tetragonal HfZrO4 (space group P-4m2, #115), +1.2% isotropic strain within the (001) plane | MACE-MPA-0 (machine-learned potential) | atomic volume: 12 Å3/atom
orthorhombic ZrVP (space group Pnma, #62), under biaxial strain of -1.5% in the (100) plane, other dimensions fixed | r2SCAN meta-GGA | calculated Eg: 0.0 eV
rhombohedral ZrGe4SiN8 (space group R3m, #160) | DFT (PBEsol) | C13: 127.5 GPa | C33: 421.6 GPa | C44: 98.65 GPa | νH: 0.288 | speed of sound (longitudinal, polycrystalline): 7.963 km/s | aggregate shear-wave velocity VS: 4.347 km/s
orthorhombic TaCoCu (space group Cmcm, #63) | PET-OMat-S (machine-learned potential) | atomic volume: 13 Å3/atom